Simulation summary

crystal & space group & system & method & remark & result & experiment \\
\hline
TlHF2 & P63/mmc & - & HSE06 & - & calculated band gap 4.89 eV & - \\
C12H14MnN4O14 & P-1 & at 1.5 GPa & r2SCAN+rVV10 & - & longest Mn–X distance (X = first-shell neighbor) 2.176 angstrom; ΔV/V_0 -5.981 % & - \\
lithium ruthenate & Immm & - & OFR2 & - & magnetic moment per atom 0.30 μB/atom & - \\
FeNi5 & Pmmm & applied [001]–[010] shear of +1.12% & EAM (force field) & - & strain energy 0.513 meV per atom; τ_shear 1.340 GPa & - \\
Si2H2Cl4 & P21/c & at p = 1 GPa & HSE06+D3 & - & calculated smallest valence-to-conduction band gap at the same k-point 5.842 eV & - \\
VIr3 & Pm-3m & - & MVS & - & D(E) averaged from about 0.2 eV below to about 0.2 eV above E_F 0.483 states/eV per atom; average Fermi velocity 5.011 10⁵ m/s & - \\
RhAl2Cu2 & P4/m & (001) biaxial strain, ε = -1.5% & LDA+SOC & - & D(E) averaged from about 0.2 eV below to about 0.2 eV above E_F 0.420 states/eV per atom & - \\
Mn2Fe5Pt3 & P2/m & constrained to the Mn2Fe5Ni3 lattice & PBEsol & doubtful & avg. NN distance r_NN 2.370 angstrom; ⟨d_NN⟩ (Pt site, 12-fold coordination) 2.500 angstrom & - \\
Hg4CdS3Se2 & R3m & - & PBEsol & - & E_form -0.15 eV/atom & - \\
SnHfO4 & Cc & - & PBEsol & doubtful & hole effective mass m_h* harmonically averaged over directions 4.428 m₀ & - \\
H2Zn2O3 & P-3m1 & - & rev-vdW-DF2 & - & cell volume per atom 8.8 Å3/atom & - \\
niobium(V) oxide & P-1 & - & GW (G0W0@HSE06) & - & calculated smallest valence-to-conduction band gap at the same k-point 4.973 eV & Nb2O5 (orthorhombic, Pbam): band gap = 3.5 eV \\